Computed values

compound & space group & system & functional & remark & result & measured \\
\hline
HfCoNiSi$_2$ & #119 & +1.5% biaxial strain parallel to (100) & r2SCAN meta-GGA & - & net magnetic moment μ 0.22 μB/atom & - \\
Ca$_2$SnPBr$_3$ & #123 & uniaxial strain ε = +0.75% along [100] & r2SCAN meta-GGA & - & c lattice constant 5.862 Å; crystallographic density D$_x$ 3.743 g/cm^3; mean nearest-neighbour distance 2.936 Å; distance from bromine to the closest atom in its first coordination shell 2.931 Å; longest Br–X distance (X = first-shell neighbor) 2.993 Å; average Poisson strain -0.089 % & - \\
GaAl2InO6 & Cm & +2% biaxial strain in the (001) plane, other dimensions held & HSE06@PBE & - & theoretical direct band gap 3.618 eV & - \\
ScTaCl$_8$ & #3 & - & PBE+D3(BJ) & without LO-TO splitting & highest optical phonon frequency at Γ 406 cm⁻¹ & - \\
PbS (lead monosulfide) & #225 & lattice parameters set to PbSe values & AM05 & - & theoretical band gap 0.71 eV & unstrained PbS (galena, Fm-3m): band gap = 0.4 eV \\
Fe$_4$BiP & #99 & - & PW91 & - & DOS near E$_F$ (about ±0.4 eV) 0.979 states/eV per atom; largest on-site spin moment 2.484 Bohr magnetons & - \\
CsKY2Cd2N4 & I-42m & +1.6% biaxial strain in the (001) plane, other dimensions held & WC & - & theoretical band gap 0.19 eV & - \\
fluorite-type cobalt disilicide & - & -0.75% biaxial strain parallel to (110) & PET-MAD-S 1.6 (machine-learned potential) & without LO-TO splitting & highest optical phonon frequency at Γ 321 cm⁻¹ & - \\